Calculated properties

[vdW-DF-C09] rock-salt HfN (Fm-3m) (remark: doubtful): N(E) within ~0.4 eV of E_F = 0.275 states/eV per atom